DFT results

1. magnesium cadmium chloride MgCdCl4, V(Mg)⁰ in a sheet, 24-atom cell: HSE03 ionization energy 8.62 eV
2. eta-Zr4Pd2O: DFT-PBE (remark: doubtful) density of states within about 0.4 eV of the Fermi level 0.978 states/eV per atom
3. monoclinic copper phosphide CuP2 in P21/c, #14, V(P)⁰ (4-fold site), 24-atom cell, P-rich: DFT-PBEsol defect formation energy 2.43 eV
4. monoclinic hafnium zirconium sulfide HfZrS4 in C2/m, #12, two-dimensional (2D) nanosheet, 1 layer: r2SCAN+D3(BJ) ionization energy 6.75 eV